Simulation summary

Crystal & Space group & Case & Method & Remark & Result \\
\hline
rhombohedral AlCr$_3$FeZnSe$_8$ & R3m & - & vdW-DF2 & not the ground state & total magnetic moment per atom 0.92 μB per atom \\
SiH4 & C2/c & - & PBEsol+D3(BJ) & - & theoretical minimum vertical band gap 5.767 eV \\
triclinic Hg$_2$CdMgSe$_4$ & P-1 & +2.4% biaxial strain in the (010) plane & GGA-PBEsol & - & direction-averaged hole mass m$_h$ (harmonic mean) 0.792 m_0; E$_{strain}$ 3.425 meV atom⁻¹; average in-plane normal stress (+ tensile, − compressive) 0.926 GPa \\
tetragonal Ga$_2$Sc$_3$N$_5$ & I-4m2 & -2.4% biaxial strain in the (001) plane & SCAN+rVV10 & - & electron effective mass 0.89 m_0 \\